Calculated properties

## fluorinated m-HfO2(-111) at a coverage of 18.3 F atoms nm⁻², F atom (bonded to Mo; F-Mo 1.81 Å) of intact adsorbed MoF6, coverage 0.76 per nm²
r2SCAN+rVV10 results
remark: the surface is metastable, as it has a lower form; a bond of the surface opens
height above the adsorbate-free surface's top heavy atom: 3.7 Å

## O(Hf)2 dangling-bond defect near the a-HfO2/ML-WS2 interface, 1.2 Å into the amorphous HfO2 from interface 1
HSE06+D3(BJ) results
remark: one site in one model; a metastable level; this method missed its lab check; includes rebonding
mass-weighted displacement ΔQ between the charge states (+1/0): 8.9 amu^½ Å

## β-Si3N4, Mg on the Si site paired with a H interstitial, in its lowest form at each charge
HSE06 results
remark: the supercell may bias an open shell's anisotropy; not checked against measurements
lowest principal value of the elastic dipole (positive if it expands the crystal) (charge 0): 13.1 eV
middle principal value of the elastic dipole (positive if it expands the crystal) (charge 0): 15.4 eV
highest principal value of the elastic dipole (positive if it expands the crystal) (charge 0): 23.4 eV

## hydroxyl-covered monoclinic ZrO2(-111) with a bridging OH density of 4.5 × 10¹⁴ cm⁻², surface O atom (bonded to 3 Zr, and to B of the adsorbate; 0.8 Å below the adsorbate-free surface's top heavy atom) beside intact adsorbed BCl3, coverage 0.75 per nm²
r2SCAN on r2SCAN+rVV10 geometries results
remark: a bond of the surface opens
Bader charge of O (ground state): -1.54 e
Bader charge of O (with the core hole, counting its charge): -0.92 e

## Ga–N bond cleavage in Ga(NH2)2(NH3)-NHGa(NH2)2(NH3) (a cluster model of GaN) by HF2⁻ in aqueous solution, 3 further explicit waters, etchant at 1 mol/L, a path on which the metal first binds the new group
r2SCAN-D4/SMD//B3LYP-D4 results
remark: this method missed its lab check; the change with temperature is unreliable; the metal has fewer neighbors than in many solids, so may react far more easily than its film; the metal may hold too few waters; ωB97M-V's barriers on metals are below measured ones; forms with a further bridge, which can be much lower, were left out
log10 of the Eyring rate per bond in s⁻¹ (80 °C, 1 mol/L of etchant): 5.0

## bare Cu(111), reaction BH3 → BH2* + H* (dissociative adsorption), 0.88 nm² cell
RPBE//r2SCAN+rVV10 results
remark: r2SCAN+rVV10 missed its lab check on barriers
activation barrier (from the adsorbed state): 0.58 eV
transition-state energy (relative to the separated reactants): -0.22 eV
reverse barrier: 0.12 eV

## p(2×1)-O/Mo(110) with O at 0.5 ML in 3-fold hollow sites, one impact of a neutral 50 eV Ar atom, incident along the normal, on a line that passes 0.97 Å from Mo 0.1 Å below the top and 1.70 Å from Mo at the top, slab at 0 K
r2SCAN molecular dynamics results
remark: one trajectory, not a mean
greatest depth of the Ar (below the host's highest atom, negative above it): -0.36 Å
closest approach of the projectile to any Mo atom: 1.48 Å
closest approach of the projectile to any O atom: 2.35 Å
greatest recoil energy of any of the slab's Mo atoms: 14.72 eV
greatest recoil energy of any of the slab's O atoms: 2.66 eV

## single lead atom on the (0001) face of ruthenium
PBEsol results
remark: the same calculation in r2SCAN+rVV10 missed its lab check on barriers
hopping diffusion barrier in the easiest direction: 0.050 eV

## aqueous oxidation of the Si-Sb bond of SiH2(OH)-SbH2 (a cluster model of antimony-doped silicon) by H2SO5, 3 further explicit waters, etchant at 1 mol/L, its parts already together, one-step oxidation
PBE0-D3(BJ)/SMD//B3LYP-D4 results
remark: this method missed its lab check; a lower path may exist
Gibbs energy barrier at 25 °C (largest rise from the reactants or any minimum reached first): 61.9 kJ/mol
log10 of the Eyring rate per bond in s⁻¹ (25 °C, 1 mol/L of preassociated etchant): 1.9

## C at an interstitial site near the interface between (1-100)-oriented 4H-SiC and its SiO2 overlayer, 5.7 Å into the amorphous SiO2 from interface 1, bonded to 1 O + 1 Si at charge +2, bonded to 1 O + 2 Si at charge -2
r2SCAN results
remark: one site in one model; one charge is only metastable; includes a wider rearrangement of the stack; its depth differs with its charge; the same calculation in HSE06 missed its lab check
transition level above valence band of 4H-SiC (+2/+1): -0.11 eV
transition level above valence band of 4H-SiC (+2/0): -0.01 eV

## ferroelectric Pca2_1 ZrO2(001) film sandwiched between Mo(110) electrodes under short-circuit conditions, 8 cation planes thick, bcc Mo strained to fit the film, abrupt single-domain model, polarization counted from cubic fluorite, with 1/2 O added for each outermost cation at its top interface, polarized away from the top interface, at the interface that the polarization points toward
r2SCAN+rVV10 results
remark: not checked against measurements; the film reconstructed here
areal density of contacts from the film's O to the electrode's Mo: 11.3 per nm²
shortest length of contacts from the film's O to the electrode's Mo: 2.10 Å
mean length of contacts from the film's O to the electrode's Mo: 2.17 Å
areal density of contacts from the film's Zr to the electrode's Mo: 27.5 per nm²
shortest length of contacts from the film's Zr to the electrode's Mo: 2.79 Å
mean length of contacts from the film's Zr to the electrode's Mo: 3.23 Å

## Pca2₁ Hf0.5Zr0.5O2 with 3.12% Ba on cation sites, compensated by vacancies on 1.56% of O sites, (111) film at -3% biaxial strain, one quasi-random Zr16Hf15BaO63 cell, uniform polarization reversal with oxygen crossing the cation planes, through Pbcm
PBEsol results
remark: the same calculation in r2SCAN+rVV10 missed its lab check; real films switch at far lower fields
intrinsic coercive field from the path's steepest slope (forward): 15.6 MV/cm
intrinsic coercive field from the path's steepest slope (backward): 18.0 MV/cm

## amorphous Ga-Zn oxide (Ga:Zn = 1:2), O atom (bonded to 1 Ga and 3 Zn; 3.54 Å from the defect) at interstitial H (charge +1; as a hydroxyl; nearest metals Zn at 2.3 Å, Zn at 2.4 Å, Ga at 2.5 Å, Zn at 2.8 Å and Zn at 3.0 Å)
LAK on r2SCAN geometries results
remark: such values missed their lab check; a learned potential made the glass; the sign means little, as η is near 1
quadrupole coupling C_Q of ¹⁷O: -1.98 MHz

## surface reaction CH3C(CH2)CH3* → CH3C(CH2)CH2* + H* over η2-CuAl(001) (Al/Cu termination, b < c < a setting)
RPBE//rev-vdW-DF2 results
activation barrier from the adsorbed reactant: 1.13 eV
energy of the transition state relative to the gas-phase reactant: 0.91 eV

## a-Ga-Zn-O (cation ratio Ga:Zn = 1:5), Zn atom (bonded to 4 O; 2.57 Å from the defect) at interstitial H (charge -1; as a hydroxyl; nearest metals Zn at 2.3 Å, Zn at 2.3 Å, Zn at 2.4 Å, Zn at 2.6 Å and Zn at 2.9 Å)
LAK on r2SCAN geometries results
remark: such values missed their lab check; a learned potential made the glass; it may ionize in a larger cell; metals trap two of the electrons, and in HSE06 such forms are almost never as stable as charge +1; includes a lasting rearrangement of the glass
quadrupole coupling C_Q of ⁶⁷Zn: 11.6 MHz

## a-Ga-Zn-O (cation ratio Ga:Zn = 1:1), O atom (neighbours Zn at 1.95 Å (which has 4 O), Ga at 1.97 Å (4 O), Zn at 2.00 Å (4 O), Ga at 2.01 Å (4 O); 2.06 Å from the defect) at an O vacancy (charge +2; the missing O was bonded to 1 Ga and 2 Zn; nearest metals Ga at 1.8 Å, Zn at 2.1 Å, Zn at 2.2 Å, Ga at 3.2 Å and Zn at 3.5 Å), 1 eV broadening, energy scale calibrated to ZnO's measured peak
LAK with a full core hole on r2SCAN geometries results
remark: not checked against measurements; a learned potential made the glass
peak cross-section of the O K-edge absorption (1st of 3 peaks): 1.45 Mb
peak cross-section of the O K-edge absorption (2nd of 3 peaks): 1.24 Mb
peak cross-section of the O K-edge absorption (3rd of 3 peaks): 0.43 Mb